Simulation summary

Within WC, Ni<sub>2</sub>SrP<sub>2</sub> (#139) is found to have a DOS within ~0.2 eV of E<sub>F</sub> of 0.629 states/eV per atom.

Within LDA+U, Co4EuP3 (P4/mmm, No. 123) is found to have a DOS within ~0.2 eV of E<sub>F</sub> of 0.483 states/eV per atom, a spin polarization P close to the Fermi level of 10.11 % and a largest atomic spin magnetic moment of 6.698 Bohr magnetons.

Al<sub>3</sub>CuNiPdZr<sub>3</sub> (#174) (+0.75% biaxial strain in the (11-20) plane) was studied in HSE06 hybrid DFT, where its DOS within ~0.2 eV of E<sub>F</sub> equals 0.427 states/eV per atom, its E<sub>strained</sub> − E<sub>unstrained</sub> equals 1.265 meV per atom and its average in-plane normal stress (+ tensile, − compressive) equals 1.502 GPa.

Pt<sub>3</sub>Si<sub>4</sub> (#12) was studied in r2SCAN meta-GGA, where its DOS within ~0.2 eV of E<sub>F</sub> equals 0.318 states/eV per atom.

α-WB (#141) (+1% biaxial strain in the (110) plane) was studied in MS1, where its DOS within ~0.2 eV of E<sub>F</sub> equals 0.299 states/eV per atom.

GaPtMo (#65) was studied in r2SCAN meta-GGA, where its DOS within ~0.2 eV of E<sub>F</sub> equals 0.527 states/eV per atom.

CrV<sub>4</sub>Ti (#216) was studied in GGA-PBEsol, where its DOS within ~0.2 eV of E<sub>F</sub> equals 1.528 states/eV per atom, its VRH shear modulus G equals 32.44 GPa, its modulus of elasticity (Hill average) equals 91.91 GPa, its second-order elastic constant C<sub>11</sub> equals 234.6 GPa, its second-order elastic constant C<sub>12</sub> equals 158.8 GPa and its second-order elastic constant C<sub>44</sub> equals 29.22 GPa.

Within WC, Cu2FeAlO4 (P-3m1) (+3% biaxial strain in the (10-10) plane) is found to have a DOS within ~0.2 eV of E<sub>F</sub> of 0.344 states/eV per atom, a spin polarization P close to the Fermi level of -97.11 % and a largest atomic spin magnetic moment of 1.039 Bohr magnetons.